DFT results

At the vdW-DF-cx level, the Fe_{Si} defect (site 1 of 2) in GeSi3O8 in Immm (1/9 substitution) shows a computed width of the largest electronic gap close to E_F of 0.744 eV and a computed E_LUMO − E_HOMO of 0.440 eV.
At the PET-OMat-S (machine-learned potential) level, a neutral Cd-on-Zn antisite in CdZnSe2 in R3m (under +2% of biaxial strain in the (0001) plane ({111} on the underlying cubic axes), 28-atom cell, from the pure elements) shows a formation energy of 0.09 eV.
At the PBEsol level, the V_{Ca}^0 defect in Ca2Pd3Ge in R-3m (24-atom cell, chemical potentials of the pure elements) shows a formation energy of 1.66 eV.
At the r²SCAN level, the V_{Al}^0 defect (site 1 of 3) in TiAl2 in Cmmm (36-atom simulation cell, Ti-rich chemical potentials) shows a formation energy of 1.38 eV.